First-principles data

DFT (PBEsol) predicts that rhombohedral intermetallic Sr8Ir4Fe3Co in R3m, #160 (on the lattice of Sr8Ir4CoPt3) has a nearest-neighbor distance averaged over all atoms of 2.816 Å and an average Fe-site bond length (3 nearest neighbors) of 2.492 Å.

DFT (r2SCAN) gives orthorhombic Ba3Ti2O7 (barium titanium oxide) in Imm2, #44 (-3% biaxial strain in the (010) plane, other dimensions held) a nearest-neighbor distance averaged over all atoms of 2.151 Å, a shortest Ba–neighbor distance in the first coordination shell of 2.713 Å and a maximum first-shell Ba–neighbour separation r_max of 2.814 Å.

hybrid DFT (HSE06) predicts that cubic indium(I) iodide in Fm-3m, #225 (on the lattice of InAt) has a nearest-neighbor distance averaged over all atoms of 3.559 Å and an average I-site bond length (6 nearest neighbors) of 3.559 Å.

hybrid DFT (HSE06) gives orthorhombic PbZn2O3 (lead zinc oxide) in Immm, #71 (on the lattice of BaZn2O3) a nearest-neighbor distance averaged over all atoms of 2.150 Å and an average Pb-site bond length (8 nearest neighbors) of 2.788 Å.